Simulation summary

When a (010) slab of Mn3ReO6 (manganese rhenium oxide) (P21/c) (5.2 Å thick) is calculated with HSEsol (remark: not the ground state), the net magnetization is 1.4 μB per atom.

When a neutral magnesium-on-selenium antisite defect (Mg_{Se}) (next to 1 Mg and 3 Zn) in Zn3Mg3S4Se2 (Cm) (36-atom supercell, referenced to the pure elements) is calculated with mBEEF (remark: doubtful: it includes the strain energy of another functional's geometry), the formation enthalpy is 4.6 eV.

We ran DFT (r2SCAN) on TiCu3O4 (P2/m) and found that its a is 5.461 Å, its b-axis length is 2.954 Å and its c lattice constant is 5.987 Å.

We ran DFT (r2SCAN) on a (100) slab of SrLaGaO4 (strontium lanthanum gallium oxide) (I4mm) (9.6 Å thick) and found that its theoretical minimum direct energy gap is 3.090 eV.

We ran PET-OMat-S (machine-learned potential) on a (10-10) slab of Sc6AgTe2 (scandium silver telluride) (P-62m) (20.2 Å thick) and found that its γ_surf is 0.8 J m⁻².

We ran r²SCAN+rVV10 on the (001) surface of FeNb2O6 (C2/m) (6.0 Å film) and found that its largest atomic spin magnetic moment is 3.433 μB.

When Ga3SiCP3 (Pm) is calculated with B3LYP, the theoretical band-gap energy is 1.4 eV.

When Sr2IrGaO6 (strontium iridium gallium oxide) (C2/m) is calculated with rMS-RPBEl, the theoretical band-gap energy is 0.0 eV.